Simulation summary

Formula; Space group; Case; Method; Remark; Result
TiNb11 intermetallic; Immm; P = 4 GPa; DFT-r2SCAN; -; electronic density of states near the Fermi level (within about 0.4 eV) 1.366 states/eV per atom
Al2Ba3GeSi; C2/m; -; DFT-r2SCAN; -; "electronic density of states near the Fermi level (within about 0.4 eV) 0.416 states/eV per atom; energy relative to the ordered Imm2 structure -0.235 meV/atom"
Mn8FeCoZn2 intermetallic; I4/mmm; -; DFT-PBEsol; "not the ground state; doubtful"; "electronic density of states near the Fermi level (within about 0.4 eV) 1.173 states/eV per atom; spin polarization near EF -6.48 %; Voigt–Reuss–Hill shear modulus 111.6 GPa; VRH Young's modulus 275.3 GPa; elastic modulus C11 244.7 GPa; elastic modulus C12 140.3 GPa"
MgNi6As4 (magnesium nickel arsenide); P-6m2; -; DFT (LDA); -; electronic density of states near the Fermi level (within about 0.4 eV) 0.566 states/eV per atom
InSnCu2 intermetallic; P-3m1; P-3m1 ordering, 75% unlike pairs; BEEF-vdW; -; electronic density of states near the Fermi level (within about 0.4 eV) 0.348 states/eV per atom
VFeAs2 (vanadium iron arsenide); Pmc2_1; up-up-down-down antiferromagnetic order; DFT (LDA); -; "electronic density of states near the Fermi level (within about 0.4 eV) 0.937 states/eV per atom; highest spin magnetic moment among all atomic sites 0.842 Bohr magnetons; total energy with respect to the ferromagnetically initialised state 21.14 meV per Fe atom"
Ni10Mg2As3P; C2; -; optB88-vdW; -; electronic density of states near the Fermi level (within about 0.4 eV) 0.613 states/eV per atom
HfFe2B2 (hafnium iron boride); I4/mmm; -0.75% isotropic strain within the (001) plane; DFT-PBEsol; -; "electronic density of states near the Fermi level (within about 0.4 eV) 0.618 states/eV per atom; highest spin magnetic moment among all atomic sites 1.430 Bohr magnetons; magnetocrystalline anisotropy energy (MAE, easy axis positive) 0.086 meV/atom; magnetocrystalline anisotropy energy per unit volume (positive values favor an easy axis) 1.375 MJ/m³; orbital magnetic moment of the most magnetic element 0.035 Bohr magnetons; E(ε) − E(0) 1.947 meV/atom"